Calculated properties

Fe on Si's site in 4H-SiC (P63mc) (4H polytype, charge -2, spin 2, on the hexagonal site of Si, about Cs symmetry) was studied in hybrid DFT (HSE06) (remark: sensitive to the k-mesh), where its total spin population on the C atoms equals 0.30 electrons, its total spin population on the Fe atoms equals 3.48 electrons and its total spin population on the Si atoms equals 0.22 electrons.